Calculations on TaTiSi (P6̄2m) (lattice parameters set to ZrTiSi values) with r2SCAN yield a mean NN distance of 2.671 Å and a ⟨d⟩ from the Ta site to its 11 NNs of 2.974 Å.